Computed values

| compound | system | functional | remark | change in the electrostatic potential jump, upper minus lower vacuum [mV] | switchable out-of-plane polarization P_2D (half the absolute change in dipole per area) [pC/m] |
|---|---|---|---|---|---|
| SnSSe (S-Sn-Se from the bottom) on HfSe$_2$ bilayer sliding from AbC AcB to AbC BaC stacking | sites lettered from the bottom, anions in capitals, strained to a common lattice | optB86b-vdW | not checked against measurements; rough, as the gap is nearly or fully closed | -130.9 | 0.580 |
| bilayer of boron phosphide on MoSSe (Se-Mo-S from the bottom) sliding from AbA Ba to AbA Cb stacking | sites lettered from the bottom, anions in capitals, strained to a common lattice | HSE06-D3(BJ) on r2SCAN+rVV10 geometries | not checked against measurements | 143.9 | 0.637 |
| bilayer of GaSe-type Ga2SSe (Se-Ga-Ga-S from the bottom) on SnS2 sliding from AbC AccA to AbC BaaB stacking | sites lettered from the bottom, anions in capitals, strained to a common lattice | HSE06-D3(BJ) on r2SCAN+rVV10 geometries | not checked against measurements | -43.5 | 0.193 |